Relaxed structures from a DFT study of S on C's site at the Si core of the 30° Shockley partial in SiC (F-43m)

They can include metastable forms and reference structures, such as a clean host or a free molecule. Learned potentials proposed many of the starting structures, and made any amorphous part.

The defect in the dipole's cell (C287SSi288, charge +1, net moment 1 μB), relaxed in r2SCAN:
576
Lattice="16.4965 -15.1155 0.7512 15.6266 15.1155 -0.6638 0 0 12.3218" pbc="T T T"
C 9.616 7.213 -0.259
Si 20.337 5.352 -0.169
C 20.321 7.228 -0.173
Si 11.413 7.841 -0.18
Si 22.091 7.862 -0.228
C 11.43 9.741 -0.157
Si 13.272 2.822 -0.092
C 13.223 4.709 -0.141
C 18.57 4.716 -0.127
Si 15.004 5.336 -0.122
C 14.988 7.223 -0.13
Si 16.769 7.85 -0.127
C 16.774 9.737 -0.101
Si 13.233 10.363 -0.098
Si 18.552 10.363 -0.121
C 18.574 12.247 -0.068
Si 11.667 0.297 0.041
C 13.293 12.257 -0.016
Si 15.089 12.899 -0.007
C 9.974 -0.365 0.116
Si 9.988 -2.254 0.229
Si 20.601 -2.184 0.191
C 22.52 -5.337 0.32
Si 8.253 -4.815 0.367
Si 24.312 -4.7 0.404
C 8.274 -2.996 0.361
C 24.326 -2.763 0.352
C 6.463 -5.391 0.454
Si 4.711 -2.235 0.55
Si 26.168 -2.162 0.677
C 4.738 -0.338 0.66
Si 3.053 0.319 0.747
C 31.693 -0.32 0.849
Si 29.945 0.324 0.906
C 3.239 2.21 0.916
C 26.311 -0.28 0.955
Si 5.061 2.818 0.977
Si 26.525 2.903 1.14
C 5.1 4.712 1.06
C 26.545 4.769 1.17
Si 6.905 5.312 1.192
Si 8.709 7.862 1.249
C 7.37 -0.504 1.26
C 8.786 2.141 1.319
C 24.752 2.351 1.253
C 10.528 4.695 1.333
Si 22.992 5.393 1.285
C 22.983 7.257 1.294
Si 10.567 2.803 1.387
Si 21.261 2.86 1.399
C 15.902 4.711 1.425
C 21.232 4.736 1.362
Si 12.316 5.329 1.384
Si 17.675 5.342 1.414
C 12.308 7.222 1.371
C 17.658 7.225 1.407
Si 14.097 7.848 1.409
Si 19.432 7.853 1.378
C 14.111 9.739 1.439
C 19.432 9.732 1.4
C 23.088 -0.306 1.482
Si 19.585 0.329 1.546
C 14.178 2.194 1.471
C 19.51 2.21 1.459
Si 15.947 2.827 1.47
Si 15.899 10.368 1.452
C 15.944 12.259 1.517
Si 17.73 12.895 1.501
C 12.523 -0.327 1.619
C 17.837 -0.315 1.578
Si 9.002 0.265 1.572
Si 14.275 0.309 1.58
Si 24.731 0.536 1.589
C 14.406 -12.899 1.696
Si 16.191 -12.269 1.674
C 16.233 -10.38 1.732
Si 18.019 -9.754 1.744
Si 16.214 -4.718 1.738
C 16.164 -2.834 1.686
Si 12.605 -2.211 1.705
Si 17.926 -2.199 1.682
Si 12.692 -9.732 1.781
C 12.69 -7.855 1.798
C 18.032 -7.864 1.766
Si 14.464 -7.23 1.767
Si 19.817 -7.24 1.802
C 14.444 -5.347 1.753
C 19.809 -5.347 1.781
Si 10.886 -4.734 1.817
Si 21.59 -4.715 1.833
C 10.853 -2.854 1.781
C 21.552 -2.822 1.757
Si 7.361 -2.305 1.842
Si 23.326 -2.155 1.807
C 23.417 -7.89 1.921
Si 9.135 -7.245 1.897
C 9.124 -5.379 1.91
C 25.223 -5.334 1.969
Si 5.578 -4.763 2.01
C 5.592 -2.892 2.039
Si 27.03 -4.73 2.12
Si 5.802 0.272 2.116
C 27.072 -2.834 2.199
Si 28.896 -2.213 2.274
C 2.195 -0.326 2.28
Si 0.452 0.317 2.332
C 29.034 -0.32 2.419
Si 27.303 0.33 2.511
C 5.991 2.152 2.507
C 27.38 2.227 2.647
Si 25.66 5.391 2.732
Si 7.819 2.739 2.783
Si 23.887 2.955 2.821
C 7.815 4.661 2.769
C 23.875 4.803 2.813
Si 9.61 5.313 2.844
C 9.611 7.225 2.812
C 22.158 2.232 2.932
C 13.221 4.705 2.94
Si 20.338 5.358 2.91
C 20.322 7.235 2.907
Si 11.408 7.849 2.896
Si 22.094 7.87 2.852
C 11.422 9.75 2.92
Si 22.21 0.344 3.028
C 11.484 2.179 2.967
C 16.851 2.2 3.02
Si 13.265 2.816 2.991
Si 18.611 2.838 2.994
C 18.571 4.719 2.952
Si 15.003 5.334 2.959
C 14.99 7.222 2.95
Si 16.771 7.851 2.953
C 16.781 9.739 2.979
Si 13.222 10.369 2.98
Si 18.563 10.367 2.959
C 18.607 12.258 3.01
C 15.185 -0.32 3.125
C 20.478 -0.307 3.107
Si 11.584 0.299 3.134
Si 16.934 0.315 3.104
C 13.265 12.262 3.054
Si 15.067 12.898 3.069
C 17.063 -12.903 3.204
Si 18.86 -12.275 3.215
C 13.506 -2.841 3.244
C 18.843 -2.83 3.243
Si 15.262 -2.205 3.213
C 9.791 -0.346 3.217
Si 13.533 -12.261 3.255
C 13.568 -10.374 3.305
C 18.907 -10.383 3.285
Si 20.703 -9.765 3.34
Si 15.348 -9.747 3.282
C 15.354 -7.86 3.303
Si 17.134 -7.234 3.302
C 11.784 -5.358 3.342
C 17.117 -5.346 3.287
Si 13.549 -4.723 3.294
Si 18.896 -4.719 3.302
Si 9.944 -2.221 3.314
Si 20.611 -2.192 3.251
C 10.031 -7.864 3.41
C 20.722 -7.866 3.356
Si 11.801 -7.233 3.35
Si 22.517 -7.245 3.433
C 22.522 -5.331 3.397
C 24.333 -2.752 3.402
C 6.456 -5.373 3.535
Si 8.218 -4.735 3.454
Si 24.317 -4.688 3.47
C 8.18 -2.818 3.453
Si 4.773 -2.243 3.625
Si 26.185 -2.183 3.739
C 4.951 -0.35 3.716
Si 3.153 0.303 3.808
C 31.66 -0.322 3.933
Si 24.772 0.533 3.949
Si 29.915 0.321 3.99
C 3.264 2.198 3.989
Si 5.076 2.807 4.049
C 26.417 -0.316 4.051
C 5.106 4.707 4.132
Si 26.537 2.907 4.221
C 24.779 2.344 4.338
C 26.55 4.772 4.251
Si 6.907 5.312 4.268
Si 8.708 7.865 4.321
C 8.752 2.123 4.417
C 10.521 4.686 4.411
C 21.23 4.739 4.44
Si 22.99 5.396 4.371
C 12.305 7.221 4.447
C 22.982 7.259 4.375
C 14.181 2.194 4.549
C 19.506 2.211 4.537
Si 10.553 2.789 4.472
Si 15.949 2.826 4.549
Si 21.255 2.864 4.471
C 15.903 4.711 4.506
Si 12.312 5.325 4.463
Si 17.675 5.341 4.494
C 17.658 7.224 4.488
Si 14.095 7.847 4.487
Si 19.432 7.851 4.46
C 14.11 9.739 4.514
C 19.43 9.729 4.485
Si 15.899 10.368 4.528
C 23.185 -0.262 4.578
Si 14.279 0.308 4.643
Si 19.57 0.329 4.625
C 15.944 12.259 4.585
Si 17.732 12.896 4.569
C 12.531 -0.33 4.667
C 17.826 -0.315 4.66
C 14.397 -12.9 4.776
Si 16.184 -12.268 4.754
C 16.229 -10.379 4.813
Si 18.017 -9.751 4.824
C 18.031 -7.861 4.846
Si 14.464 -7.229 4.848
C 14.443 -5.347 4.836
Si 16.213 -4.719 4.819
C 10.854 -2.859 4.836
C 16.16 -2.835 4.766
C 21.558 -2.81 4.824
Si 12.606 -2.214 4.773
Si 17.918 -2.199 4.754
Si 23.338 -2.129 4.825
Si 8.93 0.258 4.823
Si 12.694 -9.731 4.862
C 12.691 -7.854 4.881
Si 19.817 -7.237 4.882
C 19.81 -5.342 4.861
Si 10.888 -4.737 4.884
Si 21.592 -4.707 4.9
C 23.418 -7.889 4.999
Si 9.135 -7.247 4.958
C 9.125 -5.383 4.955
C 25.22 -5.331 5.049
Si 5.575 -4.768 5.102
Si 7.339 -2.298 5.104
Si 27.026 -4.729 5.204
C 5.58 -2.902 5.152
C 27.063 -2.834 5.292
C 2.207 -0.323 5.322
Si 28.887 -2.207 5.354
Si 0.458 0.317 5.384
Si 5.724 0.289 5.369
C 29.009 -0.314 5.521
Si 27.257 0.343 5.601
C 5.958 2.175 5.605
C 7.342 -0.492 5.684
C 27.378 2.232 5.732
C 7.81 4.666 5.849
Si 25.656 5.394 5.81
Si 7.8 2.752 5.873
Si 23.892 2.914 5.888
C 23.88 4.781 5.889
Si 9.609 5.306 5.921
C 9.615 7.216 5.884
Si 22.091 7.862 5.933
C 11.5 2.182 6.045
C 22.15 2.249 6.001
C 13.224 4.709 6.019
C 18.571 4.716 6.035
Si 15.004 5.336 6.039
Si 20.337 5.352 5.991
C 14.988 7.223 6.03
C 20.321 7.228 5.989
Si 11.411 7.845 5.975
Si 16.769 7.85 6.034
C 11.427 9.747 5.999
Si 18.552 10.362 6.039
Si 22.225 0.385 6.06
C 16.85 2.199 6.103
Si 13.272 2.822 6.069
Si 18.611 2.835 6.075
C 16.774 9.737 6.059
Si 13.23 10.365 6.056
C 18.573 12.247 6.091
C 13.285 12.26 6.12
Si 15.086 12.899 6.142
C 15.171 -0.32 6.209
C 20.487 -0.297 6.164
Si 11.667 0.297 6.202
Si 16.928 0.314 6.186
C 17.066 -12.903 6.276
Si 13.531 -12.261 6.336
Si 18.864 -12.276 6.288
C 13.497 -2.837 6.327
C 18.831 -2.831 6.315
Si 15.258 -2.205 6.295
Si 20.581 -2.181 6.294
C 9.975 -0.365 6.277
C 13.567 -10.375 6.386
C 18.908 -10.385 6.36
Si 20.705 -9.772 6.416
Si 15.348 -9.747 6.363
C 15.354 -7.861 6.383
C 20.721 -7.87 6.435
Si 11.797 -7.229 6.431
Si 17.134 -7.235 6.383
C 11.776 -5.351 6.423
C 17.117 -5.347 6.368
Si 13.545 -4.72 6.375
Si 18.893 -4.722 6.38
Si 9.988 -2.254 6.391
C 10.022 -7.851 6.491
Si 22.514 -7.254 6.509
C 22.517 -5.335 6.477
Si 8.253 -4.815 6.528
Si 24.306 -4.694 6.541
C 8.274 -2.996 6.523
C 24.316 -2.758 6.463
C 6.464 -5.391 6.615
Si 4.711 -2.235 6.71
Si 26.161 -2.162 6.814
C 4.738 -0.339 6.821
Si 3.053 0.318 6.906
C 31.691 -0.32 7.005
C 26.308 -0.282 7.12
Si 29.943 0.325 7.054
C 3.238 2.209 7.076
Si 5.06 2.815 7.137
C 5.098 4.708 7.221
Si 26.524 2.905 7.293
C 26.544 4.77 7.329
C 7.37 -0.504 7.421
C 24.75 2.349 7.416
Si 6.904 5.303 7.35
Si 22.993 5.392 7.446
Si 8.716 7.828 7.396
C 8.786 2.141 7.479
Si 10.566 2.802 7.545
C 10.527 4.695 7.489
C 21.234 4.734 7.524
Si 12.315 5.328 7.543
C 12.307 7.223 7.528
C 22.983 7.256 7.456
Si 19.432 7.852 7.54
C 23.059 -0.244 7.614
C 14.179 2.194 7.632
C 19.512 2.209 7.62
Si 15.948 2.826 7.632
Si 21.262 2.857 7.556
C 15.903 4.711 7.587
Si 17.675 5.341 7.575
C 17.658 7.224 7.568
Si 14.096 7.849 7.568
C 14.11 9.742 7.596
C 19.432 9.732 7.561
Si 15.899 10.369 7.61
Si 23.136 -2.053 7.65
C 17.839 -0.316 7.739
Si 9.002 0.265 7.733
Si 14.276 0.309 7.742
Si 19.586 0.328 7.7
Si 24.733 0.535 7.744
C 15.942 12.26 7.672
Si 17.729 12.895 7.659
Si 16.191 -12.269 7.833
C 16.166 -2.834 7.847
Si 17.927 -2.199 7.84
C 12.523 -0.327 7.78
C 14.405 -12.899 7.853
C 16.232 -10.381 7.893
Si 18.018 -9.756 7.904
Si 12.692 -9.732 7.94
C 18.029 -7.865 7.927
Si 14.464 -7.23 7.927
C 14.444 -5.347 7.914
C 19.805 -5.35 7.941
Si 16.215 -4.719 7.899
C 10.854 -2.854 7.942
C 21.498 -2.827 7.889
Si 12.607 -2.211 7.867
C 12.69 -7.855 7.959
Si 19.813 -7.245 7.96
Si 10.887 -4.734 7.978
Si 21.58 -4.725 7.974
Si 7.361 -2.305 8.003
C 23.415 -7.898 8.079
Si 9.135 -7.245 8.058
C 9.124 -5.379 8.071
C 25.233 -5.358 8.114
Si 5.577 -4.763 8.171
C 5.592 -2.893 8.2
Si 27.044 -4.739 8.282
Si 5.801 0.271 8.277
C 27.101 -2.831 8.353
Si 28.935 -2.21 8.415
C 2.194 -0.326 8.44
Si 0.451 0.317 8.489
C 29.044 -0.316 8.576
Si 27.323 0.355 8.649
C 5.99 2.15 8.668
C 27.383 2.238 8.803
Si 7.819 2.736 8.944
C 7.815 4.657 8.93
Si 25.661 5.39 8.893
Si 23.888 2.955 8.984
C 23.877 4.801 8.976
Si 9.612 5.302 9.005
C 9.614 7.214 8.974
Si 22.094 7.87 9.013
C 11.483 2.18 9.128
C 22.16 2.232 9.099
C 13.22 4.705 9.1
C 18.573 4.718 9.114
Si 15.003 5.334 9.12
Si 20.339 5.355 9.072
C 14.988 7.223 9.111
C 20.323 7.233 9.068
Si 11.412 7.84 9.057
Si 16.771 7.851 9.114
C 11.428 9.746 9.082
C 16.78 9.741 9.14
Si 13.232 10.368 9.141
Si 18.562 10.367 9.12
Si 22.202 0.351 9.196
C 16.853 2.199 9.182
Si 13.265 2.816 9.152
Si 18.613 2.836 9.156
C 13.277 12.265 9.214
C 18.605 12.259 9.17
Si 15.079 12.899 9.229
C 15.188 -0.32 9.287
C 20.479 -0.306 9.272
Si 11.584 0.299 9.294
Si 16.938 0.314 9.266
C 17.061 -12.904 9.363
Si 13.538 -12.256 9.413
Si 18.859 -12.277 9.375
C 18.904 -10.387 9.446
Si 15.35 -9.746 9.442
C 17.119 -5.346 9.449
C 13.508 -2.841 9.406
C 18.847 -2.831 9.407
Si 15.266 -2.205 9.376
Si 20.605 -2.184 9.417
C 9.791 -0.345 9.377
C 13.569 -10.371 9.465
Si 20.699 -9.776 9.501
C 15.354 -7.859 9.464
C 20.712 -7.877 9.518
Si 11.802 -7.233 9.511
Si 17.134 -7.234 9.463
C 11.785 -5.358 9.503
Si 13.55 -4.723 9.455
Si 18.897 -4.72 9.465
S 24.35 -2.735 9.535
Si 9.944 -2.221 9.475
C 10.032 -7.865 9.571
Si 22.504 -7.284 9.595
C 22.501 -5.358 9.561
Si 8.218 -4.735 9.615
C 8.18 -2.819 9.614
C 6.456 -5.373 9.696
Si 24.319 -4.988 9.652
Si 4.772 -2.243 9.786
C 4.95 -0.35 9.877
Si 26.489 -2.102 9.951
Si 3.152 0.302 9.969
C 31.664 -0.321 10.094
Si 24.782 0.526 10.116
C 26.46 -0.28 10.217
Si 29.923 0.326 10.152
C 3.262 2.197 10.15
Si 5.075 2.804 10.21
C 5.104 4.703 10.294
Si 26.542 2.909 10.383
C 26.551 4.772 10.412
Si 6.906 5.301 10.432
C 24.785 2.335 10.499
Si 22.991 5.396 10.533
C 22.982 7.258 10.536
Si 8.717 7.823 10.502
C 8.752 2.122 10.579
Si 10.553 2.788 10.635
Si 21.258 2.859 10.641
C 10.52 4.685 10.575
C 21.232 4.735 10.604
Si 12.312 5.323 10.625
C 12.305 7.219 10.61
C 17.657 7.224 10.649
Si 14.096 7.847 10.649
Si 19.431 7.851 10.621
C 19.429 9.729 10.645
C 14.181 2.194 10.71
C 19.509 2.209 10.701
Si 15.949 2.826 10.71
C 15.903 4.711 10.666
Si 17.675 5.341 10.655
C 14.111 9.74 10.677
Si 15.9 10.368 10.69
C 15.945 12.26 10.75
Si 17.732 12.896 10.732
C 12.531 -0.33 10.827
C 17.832 -0.316 10.824
C 23.188 -0.253 10.762
Si 14.279 0.309 10.804
Si 19.576 0.327 10.797
C 14.397 -12.898 10.936
Si 16.186 -12.267 10.915
C 16.166 -2.834 10.93
Si 12.607 -2.213 10.934
Si 17.927 -2.199 10.924
C 16.23 -10.379 10.974
Si 18.016 -9.752 10.986
Si 12.696 -9.73 11.023
C 12.692 -7.853 11.042
C 18.03 -7.861 11.008
Si 14.465 -7.229 11.009
Si 19.816 -7.241 11.046
C 14.444 -5.347 10.997
C 19.812 -5.343 11.023
Si 10.888 -4.737 11.045
Si 16.215 -4.719 10.981
C 10.855 -2.859 10.997
C 21.549 -2.814 11.007
Si 8.929 0.257 10.985
Si 9.135 -7.247 11.119
C 9.125 -5.383 11.116
Si 21.592 -4.717 11.082
C 23.416 -7.9 11.164
C 25.234 -5.367 11.235
Si 23.238 -2.056 11.242
Si 5.574 -4.768 11.263
C 5.579 -2.902 11.313
Si 7.338 -2.298 11.264
Si 27.048 -4.748 11.372
C 27.118 -2.845 11.491
Si 28.938 -2.205 11.541
C 2.207 -0.323 11.485
Si 0.459 0.318 11.548
Si 5.723 0.288 11.53
C 29.023 -0.312 11.688
C 7.341 -0.492 11.844
Si 27.28 0.362 11.788
C 5.958 2.175 11.767
C 27.385 2.242 11.897
Si 7.8 2.751 12.036
C 7.81 4.665 12.013
C 23.881 4.78 12.048
Si 25.656 5.393 11.973
Si 23.896 2.913 12.053
Si 9.61 5.304 12.091
C 11.5 2.182 12.207
C 22.155 2.242 12.175
Si 18.611 2.835 12.238
C 20.495 -0.299 12.338
Si 16.928 0.314 12.349
Si 22.236 0.376 12.276
C 16.85 2.199 12.263
C 17.066 -12.903 12.438
C 15.17 -0.32 12.369
Si 13.537 -12.257 12.501
Si 18.864 -12.276 12.45
C 13.57 -10.372 12.547
C 18.908 -10.384 12.521
Si 15.35 -9.746 12.525
C 15.356 -7.86 12.545
Si 17.135 -7.234 12.545
C 17.119 -5.346 12.529
Si 13.545 -4.72 12.536
Si 18.896 -4.721 12.547
C 13.497 -2.837 12.487
C 18.843 -2.831 12.488
Si 15.259 -2.204 12.456
Si 20.705 -9.772 12.578
C 20.722 -7.871 12.597
Si 11.798 -7.229 12.592
C 11.776 -5.351 12.584
C 10.023 -7.852 12.652
Si 22.515 -7.255 12.678
